DFT results

At the LDA level, neutral interstitial P in wurtzite indium phosphide (P6₃mc) (36-atom supercell) (remark: doubtful: the moment doesn't fit the electron count, so bands are partly filled on this k-mesh) shows a net spin moment of the cell of 0.545 μB and a largest spin moment on one atom of 0.184 μB.
According to r2SCAN, C15 NbCr2 (Fd-3m) (remark: doubtful: the average over energy may be far from the value at the Fermi level itself, and can even change the other way) has a density of states within about 0.4 eV of the Fermi level of 0.918 states/eV per atom.
According to AM05, neutral O at an interstitial site in trigonal BAl₃P₂As₂ (P3m1) (32-atom supercell) has a calculated widest gap near the Fermi level of 0.656 eV and a calculated gap between filled and empty levels of 0.656 eV.
At the r2SCAN level, neutral O at an interstitial site in trigonal Mo₃CrN₄ (P3̄m1) (32-atom supercell) shows a density of states within about 0.4 eV of the Fermi level of 0.389 states/eV per atom, a spin polarisation near the Fermi level of 5.82 %, a net spin moment of the cell of 6.036 μB and a largest spin moment on one atom of 2.248 μB.
At the HSE06@PBE level, the (111) surface of cubic potassium hexabromoplatinate(IV) (Fm3̄m) (18.3-Å-thick slab) shows a calculated smallest direct gap of 2.258 eV.
At the WC level, h-ZrRuP (P-62m) (remark: doubtful: it includes the strain energy of another functional's geometry) shows a formation energy of -1.18 eV/atom.
According to PBE, tetragonal Cu₂TlTe₂(100) surface (I4/mmm) (5.9-Å-thick slab) has a density of states within about 0.2 eV of the Fermi level of 0.424 states/eV per atom.
According to LDA, an atomically thin sheet of monoclinic AgP₂VSe₆ (C2) (1 ML) has a net magnetic moment of 0.20 μB/atom.
According to PBE, monoclinic Cd₂Sn₂As₃P (C2) has a density of 5.218 g/cm³, a mean distance to the nearest neighbour of 2.608 Å, a lattice constant a of 13.51 Å, a lattice constant b of 6.169 Å, a lattice constant c of 6.135 Å and a β of the conventional cell of 116.7 °.
At the HSE06@PBE level, trigonal ZnCd₂Se₂Te(112̄0) surface (P3m1) (6.6-Å-thick slab) shows an ionization energy of 6.04 eV.
According to PBE, orthorhombic NbMoTaVS₈ (Pmmm) has a formation energy of -0.73 eV/atom.
At the PBEsol level, tetragonal Fe₃Co₂Ni(110) surface (P4/mmm) (6.0-Å-thick slab) shows a surface energy of 2.42 J/m2.
According to MACE-MPA-0+D3(BJ) (machine-learned potential), monoclinic Ga₅AlSbAs₅ (P2) has a longitudinal speed of sound in a polycrystal of 4.702 km/s, a transverse speed of sound in a polycrystal of 2.529 km/s and an elastic Debye temperature of 292.8 K.
At the PBE level, tetragonal CoNi₂Si₆(100) surface (I4/mmm) (7.6-Å-thick slab) shows a mean distance to the nearest neighbour of 2.324 Å, a distance between the film's outermost nuclei of 5.859 Å and a shortest distance between two atoms of 2.276 Å.
According to r2SCAN, the (0001) surface of α-Ga2O3 (R-3c) (9.0 Å film) has a mean distance to the nearest neighbour of 1.878 Å, a distance between the film's outermost nuclei of 6.953 Å and a shortest distance between two atoms of 1.779 Å.
At the PBEsol level, a (100)-oriented film of Pt₂Ni₃ (~8 Å thick ({211} of the parent cubic lattice), outermost Pt replaced by Pd) shows a density of states within about 0.2 eV of the Fermi level of 1.668 states/eV per atom, a spin polarisation near the Fermi level of -75.62 % and a largest spin moment on one atom of 0.891 μB.
According to PBE, a neutral vacancy on the In sublattice (site 2 of 4) in monoclinic ordered In₀.₈Ga₀.₂P (Cm) (30-atom supercell) has a largest spin moment on one atom of 0.133 μB.
According to PBE, gallium phosphide(110) surface (11.6-Å-thick slab) (remark: doubtful: it includes the strain energy of another functional's geometry) has a surface energy of 0.75 J/m2. As measured, it has a surface energy of 0.94 J/m² ((110) face, fracture energy, fracture experiments).
At the MACE-MPA-0 (machine-learned potential) level, neutral interstitial As in triclinic InGaAl₅As₇ (P1) (supercell size: 28 atoms, reference: pure elements) shows a formation energy of 2.75 eV.
At the LDA level, tetragonal ordered Al₀.₅Ga₀.₅P (P4̄m2) shows an energy of mixing from GaP and AlP in the F-43m structure of 2.814 meV/atom.
At the r2SCAN level, rhombohedral KGdO₂(112̄0) surface (R3̄m) (7.0-Å-thick slab) shows a largest spin moment on one atom of 6.752 μB.
At the RPBE level, orthorhombic ordered In₀.₈Ga₀.₂As(010) surface (Imm2) (10.8-Å-thick slab) shows an electron affinity of 4.16 eV.
At the MACE-MPA-0 (machine-learned potential) level, tetragonal Cd₃SeTe₂(100) surface (I4̄m2) (6.7-Å-thick slab) shows a surface energy of 0.20 J/m2.
At the PBEsol level, cubic HfW(110) surface (Pm3̄m) (14.0-Å-thick slab) shows a density of states within about 0.2 eV of the Fermi level of 1.422 states/eV per atom.
At the LAK level, hexagonal SrAlSn (P6₃/mmc) (remark: doubtful: it includes the strain energy of another functional's geometry) shows a formation energy of -0.40 eV/atom.
According to PBE, monoclinic TiVGeSi₃(100) surface (C2) (6.3-Å-thick slab) has a density of states within about 0.2 eV of the Fermi level of 0.711 states/eV per atom.
At the SevenNet-l3i5 (machine-learned potential) level, neutral interstitial Ti in trigonal TiSnSe₄ (P3̄m1) (supercell size: 24 atoms, reference: pure elements) (remark: doubtful: it includes the strain energy of another functional's geometry) shows a formation energy of -1.99 eV.
At the PBE level, the (10-10) surface of wurtzite AlP (P63mc) (6.7 Å film) shows an electron affinity of 3.91 eV.
At the PET-OMAD-S (machine-learned potential) level, rhombohedral Ge₂SiC(112̄0) surface (R3m) (5.3-Å-thick slab) shows a surface energy of 0.92 J/m2.
According to PBE+D3(BJ), an atomically thin sheet of monoclinic ZrTiSn₂S₈ (P2) (1 ML) has an electron affinity of 5.72 eV.
At the HSE06@PBE level, monoclinic ordered Sn₀.₅Ge₀.₅O₂ (P2₁/c) shows a calculated band gap of 2.53 eV.
At the LDA level, magnesium oxide(110) surface (17.9-Å-thick slab) shows a surface energy of 2.72 J/m2. As measured, MgO (Fm-3m) has a mean surface energy of 1 J/m² (298 K, in vacuum).